DFT results

crystal; space group; system; functional; remark; result
tetragonal (P42/nmc) phase of Hf₀.₅Zr₀.₅O₂ doped with Ca on 6.25% of cation sites, with 3.12% of the O sites vacant for charge compensation; -; in-plane lattice fixed to the polar phase's (001) plane at +2% biaxial strain, most stable orientation of this phase, one Hf₁₅Zr₁₅Ca₂O₆₂ special quasirandom structure; DFT (PBEsol); "not checked against measurements; the tetragonal cell is distorted, and is tetragonal only on average"; mean optical permittivity 5.14
Al(N(CH₃)₂)Cl* decomposition to AlCl* and N(CH₃)₂* on the Al termination of RuAl(100); -; -; RPBE//rev-vdW-DF2; -; activation barrier from the adsorbed reactant 1.07 eV
low-density non-crystalline InGaZnO₄ (mass density 4.75 g/cm³); -; "Zn atom (bonded to 4 O; 3.45 Å from the defect) at interstitial H (charge -1; as a hydroxyl; nearest metals Ga at 2.4 Å, In at 2.5 Å, In at 2.6 Å, In at 2.8 Å and Ga at 3.0 Å)"; DFT (r2SCAN); "such values missed their lab check; a learned potential made the glass; it may ionize in a larger cell; metals trap two of the electrons, and in HSE06 such forms are almost never as stable as charge +1"; "quadrupole coupling C_Q of ⁶⁷Zn 19.4 MHz; field-gradient asymmetry η 0.41"
zinc-blende SiGe; F-43m; C on Si's site next to a vacancy of Si, an ordered alloy, charge +1, spin 1/2, about Cs symmetry, nucleus: Si with 4 Ge at 2.39 to 2.44 Å, 5.63 Å from the atom with the most spin; PBEsol on HSE06 geometries; "sensitive to the k-mesh; the isotropic part lacks core polarization"; "isotropic ²⁹Si hyperfine coupling a -14.2 MHz; axial ²⁹Si hyperfine coupling b (A∥ = a + 2b) -2.26 MHz"
a-SiO₂ terminated by OH at an areal density of 4.1 nm⁻²; -; "band of the scissor of CH2 bonded to C and N (mixed with the antisymmetric deformation of CH3 bonded to C; 2 modes per cell) at the reacting site after the step O-H* + O-Hf(NEtMe)3* → (O)2Hf(NEtMe)2* + HNEtMe (earlier: Hf(NEtMe)4 binds at O-H and loses NEtMe as HNEtMe), lateral cell size 1.5 nm²"; rev-vdW-DF2; "not checked against measurements; one small patch, and a learned potential made the glass; the product may have lower forms"; infrared intensity (per cell, field normal to the surface) 2.2 km/mol
amorphous In-W-Zn-O (In:W:Zn = 3:1:2); -; -; DFT (r2SCAN); "a learned potential made the glass; not checked against measurements; sensitive to soft modes"; ionic part of the static dielectric constant 14.8
reaction Ru(dmpd)* + H* → Ru* + Hdmpd* on Ru(0001); -; Hdmpd: 2,4-dimethyl-1,3-pentadiene, dmpd: 2,4-dimethylpentadienyl; optB88-vdW//rev-vdW-DF2; this method puts whole depositions too far uphill; reaction energy (each species adsorbed separately) 0.20 eV
SiI₃N(CH₃)₂* → SiI₂N(CH₃)₂* + I* on the Si-terminated TaSi₂(10-12) surface; -; -; optB88-vdW//rev-vdW-DF2; "not checked against measurements; the surface itself rearranges"; reaction energy (each species adsorbed separately) -1.73 eV
wurtzite GaN; -; N_Ga defect, net magnetization 1 μB (q = -1), 2 μB (q = -2); hybrid DFT (HSE06); the spin is unsure; "mass-weighted displacement ΔQ between the charge states (-1/-2) 1.63 amu^½ Å; largest displacement of an atom between the charge states (-1/-2) 0.14 Å"
amorphous In-Ga-Zn-O (In:Ga:Zn = 3:1:1); -; "O atom (bonded to 4 In; 3.29 Å from the defect) at an O vacancy (charge 0; the missing O was bonded to 2 In and 1 Zn; nearest metals In at 1.3 Å, In at 2.2 Å, Zn at 2.8 Å, Ga at 3.2 Å and In at 3.5 Å)"; DFT (r2SCAN); "such values missed their lab check; a learned potential made the glass; includes a lasting rearrangement of the glass"; "quadrupole coupling C_Q of ¹⁷O 2.62 MHz; field-gradient asymmetry η 0.48"
amorphous Si3N4 with 4.3 NH2 and 4.3 NH per nm²; -; reaction NH2* + aniline → NHPh* + NH3 (surface group's replacement), periodic cell with a 1.16 nm² cross section; transition-state theory on HSE06-D3(BJ)//r²SCAN+rVV10; "not checked against measurements; a lower path may exist; its edge-sharing tetrahedra may be unusually reactive; one patch of a glass that a learned potential made"; "log10 of the rate constant of crossing the barrier in s⁻¹ (from the adsorbed state, 100 °C) -10.9; log10 of the rate constant of crossing the barrier in s⁻¹ (from the adsorbed state, 200 °C) -5.9; log10 of the rate constant of crossing the barrier in s⁻¹ (from the adsorbed state, 300 °C) -2.6; log10 of the rate constant of crossing the barrier in s⁻¹ (from the adsorbed state, 400 °C) -0.3"
clean W(110); -; "reaction IiPr → C9H15N2* + H* (by C-H scission; IiPr = 1,3-diisopropylimidazol-2-ylidene), lateral cell area: 1.13 nm²"; RPBE//r²SCAN+rVV10; r2SCAN+rVV10 missed its lab check on barriers; "activation barrier (from the adsorbed state) 0.63 eV; transition-state energy (relative to the separated reactants) -0.56 eV"
Ta monovacancy on the Si termination of CuAl₂-type Ta₂Si(211); -; unreconstructed surface; RPBE; "the same calculation in r2SCAN missed its lab check on pure metals' adatoms; another, rearranged cut of this plane is lower; this ideal face wouldn't be stable in equilibrium"; "migration barrier (along [-111]) 1.68 eV; migration barrier (across [-111]) 3.01 eV"
the aqueous cleavage of the Si-O bond of Si(OSiH3)F2-OSiH3 (a cluster model of SiO2) by H2PO4⁻; -; 3 further explicit waters, etchant at 1 mol/L, associative path; LC-ωPBE-D3(BJ)/SMD//B3LYP-D4; this method missed its lab check; "Gibbs energy of the reactant complex relative to the separated reactants (25 °C) 24.7 kJ/mol; Gibbs energy of the first intermediate relative to the separated reactants (adduct, 25 °C) 1.7 kJ/mol; Gibbs energy of the second transition state relative to the separated reactants (Si-O forms, 25 °C) 30.8 kJ/mol; Gibbs energy of the second intermediate relative to the separated reactants (adduct, 25 °C) 15.0 kJ/mol; Gibbs energy of the third intermediate relative to the separated reactants (adduct, 25 °C) 32.1 kJ/mol; Gibbs energy of the fourth intermediate relative to the separated reactants (adduct, 25 °C) 29.4 kJ/mol"
bond-breaking step CH₂C(O)CHC(CH₂)O* → CH₂C(O)CHC(CH)O* + H* on oxygen-precovered rhodium (111), 6.0 O nm⁻²; -; simulation cell of 1.01 nm² in the surface plane; rev-vdW-DF2; this method missed its lab check on clean surfaces' barriers; "activation barrier from the adsorbed reactant 1.30 eV; reverse activation barrier from the separately adsorbed products 0.31 eV; energy of the transition state less that on the clean surface, both relative to the gas 0.98 eV"
bare Mo(110); -; "C atom (in C4O4W; bonded to O and W, and to 3 Mo of the surface; one of 3 alike) of the adsorbed product of the step W(CO)5* → W(CO)4* + CO* (earlier: W(CO)6 dissociates at its bond to CO), coverage 0.89 per nm²"; r²SCAN on r²SCAN+rVV10 geometries; the product may have lower forms; "Bader charge of C (ground state) -0.09 e; Bader charge of C (with the core hole, counting its charge) -0.65 e; adsorbate's gain of Bader electrons with the core hole (which overstates the charge transfer) 1.10; range of the initial-state C 1s shifts over the like atoms (highest less lowest) 0.35 eV"
Ga₂O₃ (amorphous); -; O atom (bonded to 3 Ga at 1.86 to 2.16 Å), pristine, quenched model 4; r²SCAN with semicore states; "such values missed their lab check; a learned potential made the glass"; quadrupole coupling C_Q of ¹⁷O 3.41 MHz
stepped H-covered Si(001)-(2×1) with SB steps of the rebonded type; -; "reaction SiH4(g) + H* → SiH3* + H2(g) (exchange with a surface group; the molecule's Si atom gives one of its own H atoms to the leaving group, and takes the surface's) at a surface Si atom that is rebonded to a step, 4.73 nm² slab cell"; RPBE//r²SCAN+rVV10; not checked against measurements; "activation barrier (from the adsorbed state) 2.26 eV; transition-state energy (relative to the separated reactants) 2.39 eV; reverse barrier (from the adsorbed products) 2.36 eV; overall barrier (largest rise from any state to a later one, desorption included) 2.39 eV"
ZnO (space group P63mc) with 2.08% Ta occupancy of the Zn sites (8.8×10²⁰ Ta atoms per cm³); -; neutral dopant in a 3m configuration, repeated periodically, cell clamped at the dopant-free r2SCAN lattice, SO coupling ignored; LAK on r²SCAN geometries; not checked against measurements; "Fermi level above the conduction band edge (undoped host with as many electrons in rigid bands) 1.024 eV; density of states at the Fermi level (undoped host with as many electrons in rigid bands) 1.7e+21 per eV per cm³"
RhSi; P2₁3, No. 198; isolated [111] wire in vacuum, 0.75 nm in diameter,, 28-atom Rh₁₄Si₁₄ repeat unit; RPBE on rescaled r²SCAN geometries; "not checked against measurements; partly reconstructed from the ideal cut"; "excess energy over the bulk crystal (0 K) 0.748 eV/atom; excess energy per nominal surface area (0 K) 1.71 J/m²"
gas-phase dissociation MoMe(CO)⁻ → Mo(CO) + CH3⁻; -; -; ωB97M-V//ωB97X-D3(BJ); "not checked against measurements; a ground state's spin is unsure"; dissociation energy at 0 K 3.47 eV
gas-phase reaction GaCl2(NHiPr) → GaHCl2 + HN=CMe2; -; -; r²SCAN-D4//PBE0-D3(BJ); not checked against measurements; activation enthalpy at 298 K (one step) 129.3 kJ/mol
Co_6 on clean Ta-terminated θ-TaN(0001); -; most stable configuration found, no reaction with the surface; DFT (PBEsol); the same calculation in r2SCAN+rVV10 missed its lab check; "binding energy per atom against isolated adatoms (positive if bound) 0.10 eV; energy per atom relative to the bulk metal 0.05 eV; binding energy per atom against free atoms (positive if bound) 5.77 eV; energy to split into adsorbed clusters of 4 and 2 atoms 0.67 eV; energy to split into adsorbed clusters of 3 and 3 atoms 0.61 eV"
an adlayer of CH3C on Si-terminated hexagonal MoSi2(10-11); -; 1.07 nm² cell; rev-vdW-DF2; not checked against measurements; "mean formation energy per adsorbate (0.9 per nm², against CH4(g) and H2(g)) 1.63 eV; mean formation energy per adsorbate (2.8 per nm², against CH4(g) and H2(g)) 1.66 eV; mean formation energy per adsorbate (3.7 per nm², against CH4(g) and H2(g)) 1.72 eV; mean formation energy per adsorbate (5.6 per nm², against CH4(g) and H2(g)) 1.79 eV; mean formation energy per adsorbate (6.6 per nm², against CH4(g) and H2(g)) 1.86 eV"